First-principles data

subsurface interstitial H under the N-terminated ε-TaN(10-11) surface (the most weakly bound atom of an adsorbed layer of 9.5 H atoms/nm² (8 per cell), with the others left on the surface, most stable site 2.15 to 4.3 Å deep) was studied in r2SCAN+rVV10 on rescaled rev-vdW-DF2 geometries (remark: the same calculation in rev-vdW-DF2 missed its lab check on pure metals), where its energy with respect to surface-adsorbed H equals 0.81 eV.

subsurface interstitial H under the Co/Si-terminated CoSi2(110) surface (the most weakly bound atom of an adsorbed layer of 9.9 H atoms/nm² (8 per cell), with the others left on the surface, most stable site up to 2.15 Å deep) was studied in rev-vdW-DF2 (remark: this method missed its lab check on pure metals; reference state: metastable, as a structure with another adatom moved lies lower), where its energy with respect to surface-adsorbed H equals 1.19 eV.